Computed values

formula & case & theory & remark & result \\
\hline
OH,H-co-terminated Si(100)-(2×1), one OH and one H per dimer, with same-side placement of every OH in the row & etch step (*Si)2(*SiH)Si(OH) + HBr(g) → (*Si)(*SiH)SiBr(OH) + *SiH (HBr breaking the Si-Si back bond), 1.18 nm² cell & r²SCAN+rVV10 & not checked against measurements & adsorption energy before reaction (negative if bound) -0.51 eV; reaction energy (from the separated reactants to the product) -0.63 eV \\
amorphous SiO$_2$ (1.4 free OH per nm²) & ligand transfer O* + Hacac → O-H* + acac*, which hands acac to a top Si atom (originally bonded to 4 O), 1.45 nm² cell & ωB97M-V//r²SCAN+rVV10 & not checked against measurements; one patch of a glass that a learned potential made; the site is in a strained three-membered ring; the surface is metastable, as it has a lower form & adsorption energy before reaction (negative if bound) -1.70 eV; reaction energy (from the separated reactants to the product) -1.25 eV; reaction energy (from the separated reactants to the product, in the surface's lowest form found) -1.59 eV \\